{"compound": "Al2 As3 In2 N1", "space_group": "P3m1, no. 156", "method": "DFT-PBEsol", "near-Fermi-level density of states (DOS, window half-width ≈ 0.4 eV) [states/eV per atom]": 0.080}
{"compound": "Cs-Hg compound CsHg₂", "space_group": "Fd3̄m, no. 227", "system": "neutral interstitial mercury, 24-atom cell", "method": "DFT-PBE", "remark": "doubtful", "near-Fermi-level density of states (DOS, window half-width ≈ 0.4 eV) [states/eV per atom]": 0.656}
{"compound": "Cr-Ga compound Cr₃Ga", "space_group": "Pm3̄n, no. 223", "system": "germanium on the gallium site, 25% Ge", "method": "DFT-PBE", "near-Fermi-level density of states (DOS, window half-width ≈ 0.4 eV) [states/eV per atom]": 0.676}
{"compound": "lutetium scandium sulfide (Lu₃ScS₄)", "space_group": "Pm3̄m, no. 221", "system": "neutral vacancy on the scandium sublattice, 32-atom cell", "method": "PW91", "near-Fermi-level density of states (DOS, window half-width ≈ 0.4 eV) [states/eV per atom]": 0.412}